LAK on r2SCAN geometries gives a Zn atom (bonded to 4 O; 2.82 Å from the defect) at interstitial H (charge -1; as a hydroxyl; nearest metals Zn at 2.5 Å, Ga at 2.7 Å, Zn at 2.7 Å, In at 2.8 Å and Zn at 2.8 Å) in non-crystalline InGaZnO4 (remark: such values missed their lab check; a learned potential made the glass; metals trap two of the electrons, and in HSE06 such forms are almost never as stable as charge +1; includes a lasting rearrangement of the glass) a C_Q (e²qQ/h) of ⁶⁷Zn of 17.5 MHz.